r2SCAN+rVV10 gives one Xe atom in TiSi2O6 (amorphous) (at one cell's lowest site, centred 3.15 Å from the nearest atom of the undisturbed glass, closest contact Xe to O 3.36 Å, at rest) (remark: a learned potential made the glass; bonds of the glass change) a Bader topological charge of Xe of 0.04 e, a displacement of the most displaced atom of the amorphous host of 0.69 Å, a strain energy E_strain of the host glass of 0.09 eV and a residual strain energy E_strain after removing the gas of 0.08 eV.